Computed values

| compound | case | method | remark | mean length of the stretching bonds [Å] |
|---|---|---|---|---|
| hydroxylated (101) face of α-cristobalite SiO2 with 4.9 OH nm⁻² present as single silanols | band of the C-C stretch of CH3 bonded to C (mixed with the rock of CH3 bonded to C; the higher in wavenumber of 2 such; 2 modes per cell) at the reacting site after the step O-SiMe3* + [AlMe2(OiPr)]2 → O-Al2Me3(OiPr)2* + SiMe4 (earlier: SiMe3(NMe2) binds at O-H and loses NMe2 as HNMe2), 1.6 nm² cell | rev-vdW-DF2 | the product may have lower forms | 1.520 |